Relaxed structures from a DFT study of these cases:
- H2O adsorbed on a full inhibitor layer of octylphosphonic acid (bound by OctPO3H2 + NH2* → PC8H18O3* + NH3; 4.3 per nm²) on amorphous Si3N4 with 4.3 NH2 and 4.3 NH per nm²
- the reaction C8H18O3P* + H2O → OctPO3H2 + OH* at a full inhibitor layer of octylphosphonic acid (bound by OctPO3H2 + NH2* → PC8H18O3* + NH3; 4.3 per nm²) on amorphous Si3N4 with 4.3 NH2 and 4.3 NH per nm²

They can include metastable forms and reference structures, such as a clean host or a free molecule. Learned potentials proposed many of the starting structures, and made any amorphous part.

A slab (C32H91N41O13P4Si31), relaxed in r2SCAN+rVV10 with the first 39 atoms held:
212
Lattice="10.7284 0 0 0.5929 10.8538 0 0 0 35" pbc="T T F"
H 2.188 4.547 6
H 5.754 2.33 6.18
H 10.494 4.26 6.169
H 3.997 7.335 6.398
H 6.981 8.052 6.418
H 3.483 2.948 6.589
H 6.258 10.457 6.727
H 5.228 4.858 6.786
Si 1.007 4.578 6.898
H 1.956 8.568 7.009
H 10.335 1.802 7.178
N 3.734 6.919 7.282
Si 5.192 1.868 7.478
N 3.711 2.662 7.536
N 8.811 6.255 7.483
H 2.967 10.382 7.474
N 5.474 0.144 7.553
H 8.732 0.884 7.606
H 11.187 8.916 7.608
N 0.959 6.191 7.706
Si 7.428 7.49 7.714
N 8.138 0.096 7.828
Si 4.791 5.75 7.882
Si 2.231 7.385 7.867
N 10.335 8.554 8.019
N 1.193 3.546 8.275
Si 10.277 6.88 8.401
N 3.258 10.443 8.433
Si 10.619 2.415 8.501
N 6.178 6.616 8.522
Si 6.696 0.455 8.708
N 6.376 2.136 8.839
Si 2.89 3.427 8.774
Si 9.291 9.658 8.783
Si 8.696 4.95 8.914
N 7.897 8.588 8.904
N 9.094 3.269 8.985
N 3.942 4.813 9.137
N 2.371 7.853 9.543
Si 2.256 0.788 9.623
N 0.534 1.143 9.565
Si 3.487 9.256 9.627
N 9.806 5.957 9.791
Si 7.479 3.04 9.858
N 7.273 4.75 9.886
N 3.074 2.256 9.995
N 4.977 8.64 10.022
Si 6.633 8.922 10.03
Si 6.416 6.206 10.213
N 7.094 10.532 10.331
N 9.624 10.541 10.317
Si 3.939 5.07 10.827
N 3.39 10.533 10.82
Si 10.489 0.313 10.898
Si 1.979 7.042 11.077
N 7.012 7.602 11.093
N 2.295 5.328 11.225
N 5.002 6.283 11.217
N 7.751 2.532 11.518
Si 10.03 5.763 11.459
Si 8.396 10.345 11.514
Si 3.654 2.449 11.621
Si 4.734 7.929 11.641
N 0.913 9.716 11.621
N 4.647 3.788 11.659
N 0.392 7.07 11.734
N 10.531 4.152 11.889
N 4.743 1.245 12.15
N 3.029 7.975 12.124
N 10.459 1.394 12.276
Si 9.421 2.796 12.301
Si 10.59 8.571 12.34
N 8.932 8.854 12.349
Si 4.385 10.703 12.269
Si 1.475 4.273 12.36
N 8.727 6.054 12.515
Si 7.875 7.511 12.55
Si 6.421 1.743 12.589
N 2.191 2.708 12.557
H 4.752 4.139 12.628
N 5.25 9.268 12.631
Si 2.178 9.374 12.719
N 7.378 0.38 12.886
Si 1.271 1.405 13.225
H 8.475 5.348 13.19
N 2.897 10.826 13.28
H 5.606 9.175 13.579
O 9.041 3.167 13.843
O 1.642 5.074 13.82
H 7.86 10.753 13.775
O 6.985 7.543 13.917
N 0.884 8.685 13.86
O 6.108 2.539 14.021
O 4.222 5.045 14.058
H 1.098 7.794 14.3
H 6.956 6.725 14.43
H 6.681 4.165 14.639
H 0.644 9.382 14.64
O 0.803 1.675 14.777
P 2.928 5.117 14.787
O 3.769 1.939 14.959
O 7.441 4.683 14.985
H 3.129 7.439 14.999
O 5.692 0.309 15.205
P 5.268 1.729 15.222
H 9.961 5.734 15.156
P 8.688 3.706 15.276
H 3.162 3.082 15.476
H 2.96 0.807 15.721
C 2.818 6.652 15.695
O 2.699 3.981 15.822
H 10.886 4.366 15.773
C 9.919 4.874 15.833
O 11.226 10.383 15.87
P 0.82 0.686 16.05
H 1.795 6.854 16.021
O 2.306 0.229 16.227
O 8.476 2.606 16.219
H 5.37 3.735 16.461
H 4.749 6.295 16.595
C 5.598 2.689 16.699
H 4.293 8.729 16.825
H 6.656 2.615 16.929
C 3.757 6.644 16.905
H 0.963 2.72 17.116
C 9.63 5.301 17.281
H 8.663 5.815 17.335
H 10.773 7.13 17.275
C 0.454 1.791 17.399
H 10.11 1.991 17.388
C 3.872 8.019 17.545
H 3.69 2.206 17.625
H 3.387 5.916 17.635
H 0.963 5.69 17.722
C 10.725 6.195 17.849
H 2.869 8.395 17.78
C 4.75 2.239 17.89
H 9.538 4.401 17.898
H 5.038 1.219 18.165
H 5.742 7.689 18.561
H 1.949 0.919 18.704
H 5.088 10.119 18.746
C 0.954 1.368 18.782
H 6.994 3.741 18.795
H 4.562 4.165 18.835
C 4.721 8.011 18.808
C 4.936 3.165 19.091
H 1.613 3.363 19.141
H 0.294 0.609 19.214
C 10.541 6.529 19.324
H 0.92 8.375 19.294
H 9.564 7.006 19.475
H 4.33 7.265 19.514
C 4.763 9.375 19.481
C 6.376 3.279 19.574
H 6.793 2.275 19.728
C 1.035 2.6 19.68
H 1.887 6.962 19.677
H 10.762 3.026 19.821
H 3.745 9.66 19.771
H 4.309 2.806 19.915
H 10.525 5.599 19.905
C 0.913 7.435 19.861
H 8.472 4.834 20.429
H 6.709 9.243 20.387
H 5.179 0.725 20.717
H 6.02 5.061 20.712
C 5.674 9.433 20.699
H 2.62 1.785 20.868
C 6.513 4.092 20.854
C 1.705 2.369 21.026
H 2.566 4.329 20.97
C 7.97 4.305 21.247
H 8.461 3.327 21.326
C 0.782 7.741 21.347
H 1.885 9.585 21.301
H 5.416 8.624 21.395
C 5.603 10.766 21.433
H 10.537 8.211 21.541
H 1.067 1.762 21.68
H 5.976 3.591 21.671
C 2.068 3.684 21.707
H 7.926 7.046 21.66
H 2.863 8.175 21.656
H 3.992 0.053 21.817
H 0.785 6.801 21.914
C 1.894 8.645 21.866
H 1.154 4.216 22.002
H 7.627 10.781 22.206
C 8.182 5.08 22.544
H 6.486 6.446 22.48
C 7.576 6.479 22.527
C 6.01 0.021 22.576
H 3.859 2.928 22.614
H 3.939 5.435 22.629
H 9.258 5.155 22.736
C 2.99 3.532 22.908
H 5.929 0.978 23.095
H 6.445 10.081 23.311
H 7.762 4.51 23.381
C 3.476 4.871 23.449
H 7.848 7.041 23.423
C 1.78 8.941 23.355
H 0.831 9.431 23.585
H 2.487 2.97 23.704
H 2.585 9.594 23.697
H 2.613 5.464 23.774
H 1.826 8.02 23.941
H 5.35 4.167 24.272
C 4.469 4.728 24.594
H 4.809 5.699 24.959
H 4.025 4.19 25.435
